First-principles data

Calculations on awaruite (Ni3Fe) (+2% biaxial strain in the (001) plane) with EAM (force field) yield an elastic strain energy of 7.534 meV/atom and a mean in-plane stress σ_∥ (positive = tensile) of 5.041 GPa. With PBE+D3(BJ), we obtain for ordered W0.75Mo0.25S2 (space group P-6m2) (-1.5% biaxial strain in the (0001) plane) an elastic strain energy of 7.492 meV/atom and a mean in-plane stress σ_∥ (positive = tensile) of -4.718 GPa. With LDA, we obtain for BaFe2S4 (space group I4/m) (-1% uniaxial strain along [001]) an elastic strain energy of 1.273 meV/atom and a uniaxial stress (tension positive) of -2.035 GPa. With rigid-ion Morse (force field), we obtain for ordered Ba0.5Sr0.5TiO3 (space group P4mm) (+1.6% uniaxial strain along [110], other dimensions held) (remark: doubtful) an elastic strain energy of 3.002 meV/atom and a uniaxial stress (tension positive) of 4.747 GPa. Calculations on LaYAl2O6 (space group P4/mmm) (-1.6% uniaxial strain along [001]) with SevenNet-l3i5 (machine-learned potential) yield an elastic strain energy of 2.049 meV/atom and a uniaxial stress (tension positive) of -3.809 GPa. Calculations on hexagonal close-packed Mg (+1.5% biaxial strain in the (10-10) plane) with MEAM (force field) yield an elastic strain energy of 2.182 meV/atom and a mean in-plane stress σ_∥ (positive = tensile) of 0.982 GPa. With PET-OMat-S (machine-learned potential), we obtain for V3MoO6 (space group R3) (+2.4% uniaxial strain along [0001], other dimensions held) (remark: doubtful: it relaxed to a cell whose proportions differ from the given one's by over 8%) an elastic strain energy of 4.972 meV/atom and a uniaxial stress (tension positive) of 5.914 GPa. With SevenNet-l3i5 (machine-learned potential), we obtain for cubic Li2S (+1.2% biaxial strain in the (110) plane) an elastic strain energy of 1.183 meV/atom and a mean in-plane stress σ_∥ (positive = tensile) of 0.986 GPa. Calculations on Ga4TeSe3 (space group P3m1) (+2.25% uniaxial strain along [11-20], other dimensions held) with LDA yield an elastic strain energy of 3.567 meV/atom and a uniaxial stress (tension positive) of 1.977 GPa. With PBEsol, we obtain for paraelectric LiNbO3 (-1.5% biaxial strain in the (11-20) plane) an elastic strain energy of 5.324 meV/atom and a mean in-plane stress σ_∥ (positive = tensile) of -5.040 GPa. Calculations on K2NiF4-type Ba2SnO4 (+3% biaxial strain in the (110) plane) with PBEsol yield an elastic strain energy of 17.25 meV/atom and a mean in-plane stress σ_∥ (positive = tensile) of 5.547 GPa. Calculations on TiSn3S8 (space group R-3m) (+0.75% biaxial strain in the (0001) plane) with PBEsol yield an elastic strain energy of 0.578 meV/atom and a mean in-plane stress σ_∥ (positive = tensile) of 0.652 GPa. Calculations on ordered Ba0.5Ca0.5F2 (space group R-3m) (+1% biaxial strain in the (0001) plane) with PET-MAD-S 1.6 (machine-learned potential) yield an elastic strain energy of 1.153 meV/atom and a mean in-plane stress σ_∥ (positive = tensile) of 1.101 GPa. Calculations on CdZn3S3Se (space group Cm) (-0.8% biaxial strain in the (001) plane) with PET-MAD-S 1.6 (machine-learned potential) yield an elastic strain energy of 0.812 meV/atom and a mean in-plane stress σ_∥ (positive = tensile) of -0.767 GPa. With PBE, we obtain for ordered K0.5Na0.5NbO3 (space group R3m) (+1.2% shear strain between [0001] and [1-100]) an elastic strain energy of 0.071 meV/atom and a shearing stress of 0.176 GPa. With CHGNet 0.3.0 (machine-learned potential), we obtain for ordered In0.5Ga0.5P0.5Sb0.5 (space group Pmm2) (+2% biaxial strain in the (001) plane) (remark: doubtful: it relaxed to a cell whose proportions differ from the given one's by over 8%) an elastic strain energy of 1.652 meV/atom and a mean in-plane stress σ_∥ (positive = tensile) of 0.462 GPa. With SevenNet-0+D3(BJ) (machine-learned potential), we obtain for Sn2HfGeSi2N8 (space group Cm) (+0.8% uniaxial strain along [001]) an elastic strain energy of 0.605 meV/atom and a uniaxial stress (tension positive) of 2.187 GPa. With PBEsol, we obtain for PdNiSi2 (space group Pmn2_1) (+1% uniaxial strain along [001], other dimensions held) an elastic strain energy of 0.985 meV/atom and a uniaxial stress (tension positive) of 2.389 GPa. Calculations on Y2MnCoO6 (space group P-6m2) (+2% biaxial strain in the (11-20) plane, other dimensions held) with SevenNet-l3i5 (machine-learned potential) (remark: not the ground state) yield an elastic strain energy of 5.935 meV/atom and a mean in-plane stress σ_∥ (positive = tensile) of 4.981 GPa. Calculations on Co3Ni4Cu3 (space group P3m1) (+1% biaxial strain in the (0001) plane) with EAM (force field) yield an elastic strain energy of 2.324 meV/atom and a mean in-plane stress σ_∥ (positive = tensile) of 3.194 GPa. Calculations on ordered CdS0.5Te0.5 (space group Cm) (+2% biaxial strain in the (010) plane) with PET-OMAD-S+D3(BJ) (machine-learned potential) yield an elastic strain energy of 5.520 meV/atom and a mean in-plane stress σ_∥ (positive = tensile) of 1.532 GPa. With PET-MAD-S 1.6+D3(BJ) (machine-learned potential), we obtain for BeGeS3 (space group R3m) (-0.8% biaxial strain in the (0001) plane) an elastic strain energy of 1.922 meV/atom and a mean in-plane stress σ_∥ (positive = tensile) of -2.050 GPa. With PBEsol, we obtain for FeCoNi (space group Amm2) (-3% biaxial strain in the (001) plane) (remark: doubtful) an elastic strain energy of 20.16 meV/atom. With PET-MAD-S 1.6 (machine-learned potential), we obtain for InScAl2O6 (space group P2_1/c) (+1% biaxial strain in the (001) plane) an elastic strain energy of 1.958 meV/atom and a mean in-plane stress σ_∥ (positive = tensile) of 2.799 GPa. With rigid-ion Morse (force field), we obtain for ordered Zr0.25Ti0.75O2 (space group P2) (-1.6% uniaxial strain along [001]) an elastic strain energy of 2.794 meV/atom and a uniaxial stress (tension positive) of -5.083 GPa. With PBE, we obtain for PbTiSb2 (space group R3m) (-3.6% uniaxial strain along [0001]) an elastic strain energy of 2.212 meV/atom and a uniaxial stress (tension positive) of -0.461 GPa. Calculations on Ta2O5 (space group Cmmm) (+2.25% biaxial strain in the (001) plane, other dimensions held) with revPBE yield an elastic strain energy of 22.53 meV/atom and a mean in-plane stress σ_∥ (positive = tensile) of 10.58 GPa. With SevenNet-0 (machine-learned potential), we obtain for W2MoO9 (space group Cmmm) (+3% uniaxial strain along [001], other dimensions held) an elastic strain energy of 20.93 meV/atom and a uniaxial stress (tension positive) of 14.97 GPa. Calculations on rocksalt CsBr (space group Fm-3m) (-4.5% biaxial strain in the (001) plane, other dimensions held) with PBEsol+D3(BJ) yield an elastic strain energy of 32.12 meV/atom and a mean in-plane stress σ_∥ (positive = tensile) of -3.051 GPa. With SevenNet-l3i5 (machine-learned potential), we obtain for GeSi3O8 (space group C2/m) (-1.5% biaxial strain in the (100) plane) an elastic strain energy of 5.941 meV/atom and a mean in-plane stress σ_∥ (positive = tensile) of -7.533 GPa. With PBEsol, we obtain for BiAlO3 (space group R3m) (+1.2% biaxial strain in the (0001) plane) an elastic strain energy of 3.496 meV/atom and a mean in-plane stress σ_∥ (positive = tensile) of 4.355 GPa. With SevenNet-l3i5 (machine-learned potential), we obtain for LiBS2 (space group P3m1) (-2% uniaxial strain along [0001]) an elastic strain energy of 2.450 meV/atom and a uniaxial stress (tension positive) of -2.575 GPa.